Calculated properties

α-aluminum oxide, C atom occupying an O lattice site next to a N atom occupying an O lattice site (C_O–N_O), charge 0, spin 1/2, about C1 symmetry, nucleus: Al with 5 O at 1.85 to 2.06 Å, 2.38 Å from the atom with the most spin / r²SCAN on HSE06 geometries / ²⁷Al CQ: -5.93 MHz / integrated spin magnetization in the atom's Voronoi volume: 0.054 electrons